DFT results

According to r2SCAN+rVV10, MoCl5 adsorbed on a full inhibitor layer of 1,2,4-triazole (bound by triazole → C2H3N3*; 2.7 per nm²), less one molecule per cell, on bare W(110) (1.48 nm² cell) has a closest Mo···W contact, Mo of the molecule to W of the surface of 2.65 Å, a closest Cl···W contact, Cl of the molecule to W of the surface of 2.44 Å, a vertical position of the precursor's Mo atom relative to the topmost non-hydrogen atom of the unperturbed layer, positive above of 0.0 Å and a net QTAIM (Bader) charge of the adsorbed species of -1.73 e.